First-principles data

At the PBEsol level, gallium at the manganese position in manganese monoselenide (R-3m) (substituted fraction x = 1/14) shows a total magnetic moment per cell of 4 Bohr magnetons and a maximum site-projected spin moment of 4.081 Bohr magnetons.
According to r²SCAN+D3(BJ)-ATM, a neutral aluminum vacancy defect (site 1 of 3) in Al3GaO6 (Cm) (30 atoms/cell) has a total magnetic moment per cell of 3 Bohr magnetons and a maximum site-projected spin moment of 0.592 Bohr magnetons.